Within DFT (LDA), a neutral O vacancy (next to 6 Mg) in MgCdZnO3 (P-3m1) (48-atom cell, from the pure elements) (remark: doubtful: it includes the strain energy of another functional's geometry) is found to have a defect formation enthalpy ΔHf of 6.49 eV.
Within rev-vdW-DF2, a neutral tellurium vacancy defect (site 1 of 4) in tungsten ditelluride (Pmn21) (supercell size: 24 atoms, chemical potential limit: Te-rich) (remark: doubtful: it includes the strain energy of another functional's geometry) is found to have a defect formation enthalpy ΔHf of 2.15 eV.
A neutral Si vacancy in SiGe (C2/c) (32-atom cell, Ge-rich) was studied in MACE-MPA-0 (machine-learned potential), where its defect formation enthalpy ΔHf equals 1.85 eV.
A neutral Ge vacancy (next to 3 Si and 1 Sn) in SnGe5Si2 (P3m1) (32-atom cell, from the pure elements) was studied in PET-OMat-S (machine-learned potential), where its defect formation enthalpy ΔHf equals 1.33 eV.
A neutral O vacancy (next to 1 Hf and 1 Zr) in HfZr3O8 (I-42m) (24-atom cell, from the pure elements) was studied in DFT-PBEsol (remark: doubtful: it includes the strain energy of another functional's geometry), where its defect formation enthalpy ΔHf equals 6.11 eV.
A neutral Ni-on-S antisite in Ni3S4 (I41/amd) (28-atom cell, S-rich) was studied in DFT-PBEsol, where its defect formation enthalpy ΔHf equals 3.37 eV.
Within DFT-PBEsol, a neutral O interstitial in K2PtC2 (P-3m1) (30-atom cell, from the pure elements) is found to have a defect formation enthalpy ΔHf of -0.76 eV.
Neutral hydrogen at an interstitial site in diniobium carbide (P-3m1) (in-plane strain: -1% biaxial, plane: (0001), cell size: 27 atoms, μ_Nb at the Nb-rich limit) was studied in PET-OMat-S (machine-learned potential), where its defect formation enthalpy ΔHf equals -0.49 eV.
Within r²SCAN+rVV10, a neutral molybdenum-on-aluminum antisite (next to 10 Al and 2 Mo) in Al5Mo (R-3c) (supercell size: 48 atoms, chemical potential limit: Al-rich) is found to have a defect formation enthalpy ΔHf of 2.38 eV.
A neutral zirconium vacancy defect in monoclinic zirconia (P21/c) (supercell size: 24 atoms, chemical potential limit: Zr-rich) was studied in DFT (LDA) (remark: doubtful: it includes the strain energy of another functional's geometry), where its defect formation enthalpy ΔHf equals 17.74 eV.
The neutral thorium self-interstitial in Th3Na (Pm-3m) (supercell size: 32 atoms, chemical potential limit: Na-rich) was studied in r²SCAN+SOC (remark: doubtful: it includes the strain energy of another functional's geometry), where its defect formation enthalpy ΔHf equals 0.24 eV.
A neutral S vacancy in HfZrSSe3 (P3m1) (under +0.75% of biaxial strain in the (0001) plane, 24-atom cell, from the pure elements) was studied in DFT-PBE (remark: doubtful: it includes the strain energy of another functional's geometry), where its defect formation enthalpy ΔHf equals 3.67 eV.
Within PET-OMat-S+D3(BJ) (machine-learned potential), a neutral nitrogen vacancy defect (site 2 of 4) in ordered Ge1.5Sn1.5N4 (C2) (pure-element reservoirs, 28-atom supercell) is found to have a defect formation enthalpy ΔHf of 1.15 eV.
Within DFT-PBEsol, neutral hydrogen at an interstitial site in calcite-type nickel carbonate (pure-element reservoirs, 40-atom supercell) is found to have a defect formation enthalpy ΔHf of 1.32 eV.
Within DFT (LDA), a neutral S vacancy in HfSSe (P3m1) (under +1.5% of biaxial strain in the (0001) plane, 27-atom cell, from the pure elements) (remark: doubtful: it includes the strain energy of another functional's geometry) is found to have a defect formation enthalpy ΔHf of 3.80 eV.
Within TPSS, neutral hydrogen at an interstitial site in Bi3As5 (R3m) (supercell size: 32 atoms, chemical potential limit: Bi-rich) (remark: doubtful: it includes the strain energy of another functional's geometry) is found to have a defect formation enthalpy ΔHf of 0.95 eV.
Within DFT-PBE, a neutral copper-on-bromine antisite (4-fold site) in Cu2CsBr3 (Cmcm) (pure-element reservoirs, 24-atom supercell) is found to have a defect formation enthalpy ΔHf of 2.63 eV.
The neutral germanium self-interstitial in Zr2GeSiS2 (P-4m2) (pure-element reservoirs, 24-atom supercell) was studied in DFT-PBE (remark: doubtful: it includes the strain energy of another functional's geometry), where its defect formation enthalpy ΔHf equals 6.90 eV.
The neutral arsenic self-interstitial in ordered AlP0.5As0.5 (R3m) (pure-element reservoirs, 28-atom supercell) was studied in DFT (LDA) (remark: doubtful: it includes the strain energy of another functional's geometry), where its defect formation enthalpy ΔHf equals 3.01 eV.
Within SevenNet-0 (machine-learned potential), the neutral indium self-interstitial in Al2InAsSb2 (I-4m2) (pure-element reservoirs, 30-atom supercell) is found to have a defect formation enthalpy ΔHf of 1.60 eV.
A neutral tin vacancy defect in SnHfSi2O8 (I-4m2) (pure-element reservoirs, 48-atom supercell) was studied in SevenNet-l3i5+D3(BJ) (machine-learned potential), where its defect formation enthalpy ΔHf equals 11.71 eV.
Within DFT-PBE, the neutral antimony self-interstitial in LiSbSe2 (P21/m) (pure-element reservoirs, 32-atom supercell) (remark: doubtful) is found to have a defect formation enthalpy ΔHf of 1.35 eV.
A neutral zirconium-on-silicon antisite (site 2 of 2) in ZrHfSi2O8 (I-4m2) (pure-element reservoirs, 36-atom supercell) was studied in PET-OMat-S (machine-learned potential), where its defect formation enthalpy ΔHf equals 1.37 eV.
A neutral scandium vacancy defect in zincblende scandium nitride (supercell size: 32 atoms, chemical potential limit: N-rich) was studied in PET-OMat-S (machine-learned potential), where its defect formation enthalpy ΔHf equals 5.91 eV.
Within DFT-PBE, a neutral nitrogen vacancy defect (site 3 of 3) in ordered Sc0.6In0.4N (R-3m) (pure-element reservoirs, 30-atom supercell) is found to have a defect formation enthalpy ΔHf of 3.85 eV.
A neutral sulfur vacancy defect in 2H-molybdenum disulfide (supercell size: 24 atoms, chemical potential limit: Mo-rich) was studied in PBE+D3(BJ), where its defect formation enthalpy ΔHf equals 1.80 eV.
Within optB88-vdW, the neutral tungsten self-interstitial in ordered W0.5Mo0.5Te2 (P-6m2) (pure-element reservoirs, 24-atom supercell) (remark: doubtful: it includes the strain energy of another functional's geometry) is found to have a defect formation enthalpy ΔHf of 3.00 eV.
Within DFT-PBEsol, a neutral indium vacancy defect (site 1 of 2) in GaIn2Sb3 (P3m1) (pure-element reservoirs, 24-atom supercell) is found to have a defect formation enthalpy ΔHf of 2.11 eV.
Within PBE+D3, a neutral Ga interstitial in GaAlP2 (P-4m2) (32-atom cell, from the pure elements) is found to have a defect formation enthalpy ΔHf of 3.49 eV.
Within DFT (r2SCAN), a neutral molybdenum-on-aluminum antisite (next to 9 Al and 3 Nb) in Al10MoNb (R-3) (pure-element reservoirs, 48-atom supercell) is found to have a defect formation enthalpy ΔHf of 0.22 eV.
Within PET-OMAD-S (machine-learned potential), a neutral silicon vacancy defect (site 1 of 2) in PdPtSi2 (P21/m) (pure-element reservoirs, 32-atom supercell) is found to have a defect formation enthalpy ΔHf of 1.09 eV.
A neutral Si-on-Mn antisite in CaMnSi (P4/nmm) (24-atom cell, from the pure elements) was studied in MACE-MPA-0 (machine-learned potential) (remark: doubtful: it relaxed to a cell whose proportions differ from the given one's by over 8%), where its defect formation enthalpy ΔHf equals 0.62 eV.